Computed values

DFT-PBEsol gives LaTi2Ir2 in I4/mmm a N(E) within ~0.4 eV of E_F of 0.879 states/eV per atom.
DFT (LDA) predicts that a W dopant on a Nb site (W(Nb)) in NiNbP2 in P6_3/mmc (1 in 8) has a N(E) within ~0.4 eV of E_F of 0.374 states/eV per atom.
hybrid DFT (HSE06) predicts that a neutral Sr vacancy (12-fold site) in SrYO in P-1 (36-atom cell) has a N(E) within ~0.4 eV of E_F of 0.584 states/eV per atom.
HSE12 predicts that a Fe dopant on an In site (Fe(In)) (6-fold site) in Pt2In3 in P-3m1 (11.1% Fe) has a N(E) within ~0.4 eV of E_F of 0.235 states/eV per atom, an electron spin polarization in an energy window around E_F of -16.52 %, a net spin magnetic moment per cell of 3.669 Bohr magnetons and a highest spin magnetic moment among all atomic sites of 3.615 Bohr magnetons.